1. YPdCuSi₂ (I-4m2): r2SCAN meta-GGA V/N 16.3 A^3/atom
2. Ni₂InAs (Pbcm): r2SCAN meta-GGA width of the hyperbolic frequency range 0.00 eV, average interband dielectric loss factor ε″ over the 800–2500 nm band 36
3. SrCaN (R3m): r²SCAN+rVV10 T_lum (film thickness 10 nm) 64 %, width of the hyperbolic frequency range 0.92 eV, average interband dielectric loss factor ε″ over the 800–2500 nm band 0.02
4. YTa₆Sn₆ (P6/mmm), 119Sn Mössbauer spectrum: r2SCAN meta-GGA mean isomer shift δ with respect to CaSnO₃ or SnO₂ 1.69 mm/s
5. Hf₃Pd₁₂Bi (P4/mmm): r2SCAN meta-GGA real dielectric function ε_1(633 nm) 18, imaginary part of the dielectric function at 633 nm 30
6. ZrNb₄S₈ (P6₃/mmc): r2SCAN meta-GGA Zr 4d electron count per atom (filled states) 2.6, Nb 4d electron count per atom (filled states) 4.2, S 3p electron count per atom (filled states) 4.4, barycentre of the filled part of the S 3p band referenced to the Fermi energy -4.52 eV
7. Tl2InGaCl6 (R-3): r²SCAN+rVV10 nearest-neighbour In–Cl distance 2.52 Å, nearest-neighbour Ga–Cl distance 2.88 Å, nearest-neighbour Tl–Cl distance 3.21 Å
8. LiSrGe₂ (Pnma): r2SCAN meta-GGA CIELAB lightness 65, color coordinate a* 4, b* coordinate in CIELAB colour space -4, CIE 1976 a,b chroma 6
9. Tl₂HgZrCl₆ (R3): r²SCAN with spin–orbit coupling hole-band spin splitting 11 meV, magnitude of the conduction-band spin splitting 22 meV, spin-splitting strength α in the conduction band 0.19 eV Å
10. Ca2Pt3Ge (R-3m): r2SCAN meta-GGA stiffness matrix element C11 225 GPa, stiffness matrix element C12 77.5 GPa, stiffness matrix element C13 84.9 GPa, stiffness matrix element C33 218 GPa, stiffness matrix element C44 29.9 GPa, stiffness matrix element C14 2.5 GPa
11. KPbO₂ (P-1): r2SCAN meta-GGA stiffness matrix element C44 21.7 GPa, stiffness matrix element C55 22.0 GPa, stiffness matrix element C66 23.6 GPa, stiffness matrix element C14 0.0 GPa, stiffness matrix element C15 -3.2 GPa, stiffness matrix element C16 -12.7 GPa
12. Rb₂SnI₅ (Cm): r²SCAN+rVV10 mean Bader effective charge Q_B of Rb 0.85 e, mean Bader effective charge Q_B of Sn 1.04 e, mean Bader effective charge Q_B of I -0.55 e